Computed values

crystal, space group, system, method, remark, result
ScVSi2, #31, "neutral vanadium antisite on the Si site (next to 4 Sc, 2 Si and 3 V), 32-atom supercell, elemental reference states", rev-vdW-DF2, doubtful: it includes the strain energy of another functional's geometry, formation energy 1.93 eV
CoPd2Ni3(010) surface, #38, 7.5 Å thick layer, DFT-r2SCAN, -, density of states within about 0.2 eV of the Fermi level 1.072 states/eV per atom; spin polarisation near the Fermi level -81.97 %; largest spin moment on one atom 2.181 μB
Ta2Nb4C3, Cm, "neutral Nb vacancy (site 4 of 4), 27-atom cell, from the pure elements", DFT-r2SCAN, doubtful: it includes the strain energy of another functional's geometry, formation energy 4.84 eV
WMo2S3Se3, #8, -, r²SCAN+D3(BJ), -, calculated smallest direct gap 1.531 eV